a-Ga-Zn-O (cation ratio Ga:Zn = 1:5), O atom (bonded to 4 Zn; 2.83 Å from the defect) at an O vacancy holding one H (charge +1; as H on metal; the missing O was bonded to 5 Zn; nearest metals Zn at 2.1 Å, Zn at 2.1 Å, Zn at 2.4 Å, Zn at 2.4 Å and Zn at 2.8 Å)
functional: r²SCAN
remark: such values missed their lab check; a learned potential made the glass
¹⁷O QCC (C_Q): 2.66 MHz
η$_Q$: 0.14

MgSe$_8$Zn$_7$ (F$\bar{4}$3m), Sr substitutional on Zn (Sr$_{\mathrm{Zn}}$), ordered-alloy cell, site 4b, Se coordination number 4, mean interatomic distance to these Se atoms 2.47 Å
functional: DD-RSH-CAM
minimum Sr–Se interatomic distance in charge state +2: 2.85 Å
Sr off-site displacement, q = +2: 1.69 Å
minimum Sr–Se interatomic distance in charge state 0: 2.84 Å
Sr off-site displacement, q = 0: 0.03 Å

a-Si$_2$N$_2$O whose surface holds 1.7 NH$_2$, 3.4 OH and 3.4 NH per nm², C atom (bonded to 3 F and C; one of 2 alike) of intact adsorbed hexafluoroacetylacetone (enol), surface coverage 0.85 nm⁻²
functional: r²SCAN+rVV10
remark: one small patch, and a learned potential made the glass; the surface is metastable, as it has a lower form; at best metastable, as a reacted form is lower
shortest C–F bond length: 1.34 Å
C-F bond length (max): 1.35 Å
C–C bond length: 1.51 Å
height above the topmost non-hydrogen atom of the adsorbate-free surface: 1.4 Å

monoclinic Ga$_2$O$_3$, Li–C complex (Li$_{\mathrm{i}}$–C$_{\mathrm{O}}$), charge 0, spin 1/2, on the O site with 4 Ga at a mean 2.01 Å, about C1 symmetry, nucleus: O with 3 Ga at 1.84 to 1.96 Å, 3.03 Å from the atom with the most spin
functional: DD-PBE0 on HSE06 geometries
remark: this charge is never the stable one
¹⁷O isotropic hyperfine coupling constant: -20.9 MHz
axial component of the ¹⁷O hyperfine tensor, (A∥ − A$_{iso}$)/2: -4.56 MHz
¹⁷O quadrupole coupling constant: 6.75 MHz
integrated spin magnetization in the atom's Voronoi volume: 0.027 electrons

ZB AsGa, vacancy–Si complex (V$_{\mathrm{Ga}}$–Si$_{\mathrm{As}}$), μ$_{tot}$(q = -1) = 1 μB, μ$_{tot}$(q = -2) = 0 μB
functional: HSE06
remark: one charge is never the lowest (negative U); such values missed their lab check
full width at half maximum of the emission band at 0 K for electron capture at charge -1: 0.11 eV
spectral width of the emission at T = 0 K (h⁺ capture, initial q = -2): 0.08 eV

WF$_6$/α-Al$_2$O$_3$(1$\bar{1}$02), hydroxylated (terminal OH: 4.1 nm⁻², bridging OH: 4.1 nm⁻²), molecularly adsorbed at 0.82 per nm²
functional: RPBE-D3//r²SCAN+rVV10
remark: not checked against measurements; a bond of the surface opens
adsorption energy, negative when adsorption is favourable: -1.78 eV

Zn2SnO4 (P4122) with Al on 3.12% of the Zn sites (7.7×10²⁰ cm⁻³), periodic array of neutral dopants, site beside 6 O, at the undoped r2SCAN lattice, no spin-orbit coupling
functional: r²SCAN
remark: not checked against measurements
Fermi energy measured from the bottom of the conduction band for rigid filling of the undoped host bands with as many electrons: 0.966 eV
N(E$_F$) of the undoped host with rigid bands filled to the same electron concentration: 1.5e+21 per eV per cm³

Ti on Si's site near the interface of SiO2 on Si0.75Ge0.25(001) strained to Si, 1.3 Å into the amorphous SiO2 from interface 1, at a site bonded to 4 O, Fermi level at the VBM of Si0.75Ge0.25, against hcp Ti and Si
functional: HISS
remark: one site in one model; a hybrid's energy for a metal is a doubtful reference; not checked against measurements
defect formation energy in charge state 0: -0.71 eV

NH$_2$/NH-terminated a-Si$_3$N$_4$ (4.3 NH$_2$ nm⁻², 4.3 NH nm⁻²), etch step (*N)2(*NH)SiF + HF(g) + HF(g) → (*N)2SiF2 + *NH2 + HF(g) (HF breaking the Si-N back bond (to *NH), with a second HF as the proton's relay), reacting Si: initial d(Si-F) = 1.61 Å, d(Si-N) = 1.70, 1.78, 1.82 Å, 1.70 Å bond broken, 1.16 nm² supercell
functional: transition-state theory on r²SCAN+rVV10
remark: this method missed its lab check on barriers; a higher saddle may lie on the way; a proton is already shared or passed in the adsorbed state; its edge-sharing tetrahedra may be unusually reactive; one patch of a glass that a learned potential made; one site of one small amorphous model; the path runs on past a lower adduct; the products lie above the transition state; the saddle covers only a later part of the step; the surface is metastable, as it has a lower form
log10 of the rate constant in s⁻¹ for reaction from the adsorbed state at 25 °C: -27.6
log10 of the rate constant in s⁻¹ for reaction from the adsorbed state at 250 °C: -10.1
log10 of the rate constant in s⁻¹ for reaction from the adsorbed state at 600 °C: -0.6

reaction NiCp(NO)* → Ni(cyclo[CCHCHCHCH])(NO)* + H* on Ni/Si-terminated NiSi(111) precovered with 2.6 H per nm², in-plane cell area 1.16 nm²
functional: rev-vdW-DF2
remark: the layer rearranges into a higher form than its reference, and a lower one may exist
stretched C-H bond length in the TS geometry (bond breaking): 1.57 Å
transition-state imaginary-mode wavenumber with immobile slab atoms, sign dropped: 1239 cm^-1
net Bader charge of the adsorbate at the transition state: -2.69 e
ZPE correction to the forward barrier: -0.21 eV

a-Ga-Zn-O (cation ratio Ga:Zn = 2:1), Ga atom (bonded to 4 O; 3.84 Å from the defect) at interstitial H (charge -1; as a hydroxyl; nearest metals Ga at 2.4 Å, Ga at 2.6 Å, Ga at 2.9 Å, Zn at 3.0 Å and Ga at 3.1 Å)
functional: r²SCAN
remark: such values missed their lab check; a learned potential made the glass; metals trap two of the electrons
⁷¹Ga QCC (C_Q): 24.7 MHz
η$_Q$: 0.49

amorphous In2O3, In atom (bonded to 5 O; 3.92 Å from the defect) at an O vacancy (charge +2; the missing O was bonded to 4 In; nearest metals In at 2.2 Å, In at 2.6 Å, In at 2.7 Å, In at 2.8 Å and In at 3.6 Å)
functional: r²SCAN
remark: not checked against measurements; a learned potential made the glass; includes a lasting rearrangement of the glass; without the cell's charged background, about 0.2 eV higher per unit of positive charge; with the core hole its sign may differ
initial-state In 1s core-level shift (CLS) from the mean In binding energy in the defect-free film: -0.01 eV
initial-state In 1s core-level shift (CLS) from the same atom's binding energy in the pristine structure: 0.20 eV

4H-CSi (P6$_3$mc), Si–Mg complex (Si$_{\mathrm{C}}$–Mg$_{\mathrm{Si}}$), most favourable atomic arrangement for each defect charge
functional: DD-r²SCAN
remark: not checked against measurements
relaxation volume in charge state 0: 17.9 Å3
dE_f/dε for biaxial strain in the (001) plane, tension positive, q = 0: -736 meV/%
∂E$_{form}$/∂ε for [100] uniaxial loading with free lateral relaxation, tensile strain positive, charge 0: -294 meV/%

H/Si(001)-(2×1) (fully covered apart from the reacting sites), band of the antisymmetric deformation of CH3 bonded to Si (2 modes per cell) at the reacting site after the step SiH3CH3(g) → SiH3* + CH3* (at the two atoms of one dimer (bare Si and bare Si)), in-plane cell area of 2.4 nm²
functional: rev-vdW-DF2
remark: the product may have lower forms
harmonic band position averaged over modes with intensities as weights: 1397 cm^-1

HfZrO4 (Pc), Mg on Hf's site next to W on Hf's site, polar orthorhombic phase, Hf and Zr in alternate (001) planes, charge -1, spin 1/2, about C1 symmetry, nucleus: Hf with 7 O at 2.03 to 2.26 Å, 3.81 Å from the atom with the most spin
functional: DD-PBE0 on HSE06 geometries
remark: hardly checked against measurements for such a metal; the isotropic part lacks core polarization
isotropic hyperfine coupling constant of ¹⁷⁷Hf: 3.50 MHz
¹⁷⁷Hf dipolar HFC A$_{dip}$ (A∥ = A$_{iso}$ + 2A_dip): 0.35 MHz

amorphous In-Ga-Zn oxide (In:Ga:Zn = 1:3:2), In atom (bonded to 6 O; to 5 O without the defect; 2.75 Å from the defect) at interstitial H (charge -1; as a hydroxyl; nearest metals Ga at 2.4 Å, Ga at 2.7 Å, Ga at 2.7 Å, In at 2.7 Å and In at 2.8 Å)
functional: LAK on r²SCAN geometries
remark: such values missed their lab check, which had only other elements; a learned potential made the glass; metals trap two of the electrons, and in HSE06 such forms are almost never as stable as charge +1
¹¹⁵In quadrupolar coupling constant C_Q: 229 MHz

amorphous In-Ga oxide (In:Ga = 1:5), O atom (neighbours Ga at 1.88 Å (which has 4 O), Ga at 1.89 Å (4 O), Ga at 1.98 Å (4 O); 2.21 Å from the defect) at an O vacancy (charge +2; the missing O was bonded to 1 In and 2 Ga; nearest metals Ga at 2.1 Å, Ga at 2.4 Å, In at 2.5 Å, Ga at 3.6 Å and Ga at 3.6 Å), 1 eV broadening, energy scale calibrated to ZnO's measured peak
functional: r²SCAN with a full core hole
remark: not checked against measurements; a learned potential made the glass; includes a lasting rearrangement of the glass
O K-edge absorption cross section at the 1st of 2 peaks: 1.26 Mb
cross section at the 2nd of 2 maxima in the O K-edge NEXAFS: 0.86 Mb

•Ge≡Ge3 defect near the SiO$_2$/Ge(001) interface, 1.1 Å into the Ge from interface 2, total charge 0, reaction: Ge-H → bare Ge + H in a nearby bond
functional: RPBE
remark: one path at one site in one model; not checked against measurements
activation energy of the forward reaction: 1.57 eV

N$_5$Ta$_4$ (I4/m), Sc substitutional on Ta (Sc$_{\mathrm{Ta}}$)
functional: RPBE on r²SCAN geometries
remark: not checked against measurements
solution energy of Sc relative to bulk Sc and bulk Ta: -1.73 eV

AlPt (P2$_1$3), suspended (100)-oriented film, 3.9 nm in thickness,, thickness 32 atomic layers, two mixed Al/Pt surfaces, each cut 0.92 Å above the underlying Al/Pt layer
functional: PBEsol on rescaled r²SCAN geometries
remark: this method missed its lab check on elements' work functions
WF: 4.57 eV

wurtzite GaN (P63mc), As on N's site next to Mn on Ga's site, charge -1, spin 5/2, about C3v symmetry, nucleus: As with 3 Ga at 2.25 Å and 1 Mn at 2.35 Å, part of the defect, 2.35 Å from the atom with the most spin
functional: PBEsol on HSE06 geometries
eQV_zz/h at the ⁷⁵As nucleus: -32.1 MHz
integrated spin magnetization in the atom's Voronoi volume: 0.078 electrons

isolated V adatom on Fe(100)
functional: RPBE
remark: the same calculation in r2SCAN+rVV10 missed its lab check on metal adatoms; functionals disagree on its spin
E$_{ads}$ (vs. isolated atom, negative = bound): -4.387 eV

a-In-Zn-O (cation ratio In:Zn = 2:1), In atom (bonded to 5 O; to 6 O without the defect; 2.54 Å from the defect) at interstitial H (charge -1; as H on metal; nearest metals In at 1.9 Å, In at 1.9 Å, In at 2.5 Å, In at 3.1 Å and In at 3.4 Å)
functional: r²SCAN
remark: not checked against measurements; a learned potential made the glass; the structure isn't a minimum in HSE06; usually not the lowest form at this charge; includes a lasting rearrangement of the glass; without the cell's charged background, about 0.2 eV higher per unit of positive charge; with the core hole its sign may differ
initial-state In 1s core-level shift (CLS) from the mean In binding energy in the defect-free film: 0.25 eV
initial-state In 1s core-level shift (CLS) from the same atom's binding energy in the pristine structure: 0.38 eV

clean TiN(100), surface Ti atom (bonded to 5 N, and to Br of the adsorbate; level with the adsorbate-free surface's top heavy atom; one of 4 alike) beside intact adsorbed SiBr4, surface coverage 0.86 nm⁻²
functional: PBEsol ΔSCF on r²SCAN+rVV10 geometries
remark: its lab check passed, but had no case like this; partly dissociated, with a bond stretched by over 18%; at best metastable, as a reacted form is lower
Ti 2p3/2 BE shift from the substrate signal: 0.15 eV

amorphous Ga-Zn oxide (Ga:Zn = 1:1), O atom (neighbours Ga at 1.84 Å (which has 4 O), Ga at 1.86 Å (4 O), Zn at 1.98 Å (4 O)), defect-free, quenched sample 7, 1 eV broadening, energy scale calibrated to ZnO's measured peak
functional: LAK with a full core hole on r²SCAN geometries
remark: not checked against measurements; a learned potential made the glass
O K-edge absorption cross section at the 1st of 2 peaks: 1.11 Mb
cross section at the 2nd of 2 maxima in the O K-edge NEXAFS: 1.22 Mb

1L MgBr$_2$ sliding on 1L ZrSe$_2$ in parallel orientation from AbC-AbC to AbC-BcA stacking, stacking sequence read from the bottom up, capital letters denote anions, lattice-matched by strain
functional: LDA
remark: not checked against measurements
a-axis lattice constant: 3.726 Å
change in the electrostatic potential step (top vacuum minus bottom vacuum): -87.2 mV
2D switchable OOP polarization (half the absolute change in dipole moment per area): 0.386 pC/m
sliding barrier out of AbC AbC stacking: 20.94 meV per unit cell
areal sliding energy barrier out of AbC AbC stacking: 1.741 meV Å⁻²
sliding barrier relative to AbC BcA stacking: 4.95 meV per unit cell

a free-standing (-111) film of 6 cation layers cut from monoclinic (P21/c) ZrO2, 2×1 cell, bare, doped with 2 La for Zr and 1 O vacancy per 89 Å² cell, dopants in the middle layers
functional: r²SCAN+rVV10
remark: not checked against measurements; the k-mesh can miss a band edge
ionization potential (IP) at the face with the higher vacuum level: 6.86 eV
lower of the two faces' vacuum levels minus the valence band edge energy: 6.54 eV
electron affinity χ on the side with the higher vacuum level: 3.09 eV
E$_{EA}$ on the low-vacuum-level side of the slab: 2.77 eV
computed band-gap energy (counting any surface states): 3.8 eV

borophosphosilicate glass (Si$_{28}$B$_6$P$_4$O$_{75}$, B:P:Si = 3:2:14), reaction P-O + HCl → P-Cl + H-O of one molecule with one P-O bond, at one 1.57 Å bond of the attacked PO4 unit, selected for low transition-state energy, the leaving O bridging 1 P and 1 Si at an angle of 151°
functional: rev-vdW-DF2 on r²SCAN+rVV10 geometries
remark: the same calculation in r2SCAN+rVV10 missed its lab check on reaction energies; the glass is a bond-switching model
energy of reaction from the separated gas molecule and glass, negative when energetically favored: -0.10 eV

amorphous InGaZnO4 (cooled at 3 K/ps), In atom (bonded to 5 O; 3.53 Å from the defect) at interstitial H (charge -1; as H on metal; nearest metals In at 1.8 Å, Zn at 2.5 Å, Ga at 2.9 Å, In at 3.1 Å and Ga at 3.1 Å)
functional: HSE06 on r²SCAN geometries
remark: such values missed their lab check, which had only other elements; a learned potential made the glass; usually not the lowest form at this charge; includes a lasting rearrangement of the glass
¹¹⁵In quadrupolar coupling constant C_Q: -274 MHz

Rh(hfac)(CO)$_2$* → Rh(CF$_3$C(O)CC(CF$_3$)O)(CO)$_2$* + H* on Rh(211) + 11.2 B/nm², 1.78 nm² cell, hfac: hexafluoroacetylacetonate
functional: r²SCAN+rVV10//rev-vdW-DF2
remark: the same calculation in rev-vdW-DF2 missed its lab check on clean surfaces' barriers; the surface itself rearranges; the slab's lower magnetic state isn't used; it binds differently on the clean surface
ΔE$_{TS}$ relative to the clean surface (gas-phase reference for both): 0.46 eV

α-phase AlF$_3$(11$\bar{2}$0), top Al atom (originally bonded to 5 F) carrying 3 C2H5 (the surface has 3 F fewer), surface area of 1.39 nm² per cell
functional: r²SCAN+rVV10
remark: a state may be metastable
atoms-in-molecules (AIM) Bader charge of Al: 2.40 e
overall QTAIM (Bader) charge of the ligands: -2.20 e
outward shift of the Al atom: 0.96 Å
smallest bond length linking the aluminum atom to the surface: 1.82 Å
CN of Al to the surface (remaining bonds, excluding ligands): 1

gaseous Rh(NH3)⁻, in loosely held pieces, anion of: amminerhodium
functional: ωB97M-V//ωB97X-D3(BJ)
ground-state multiplicity: 3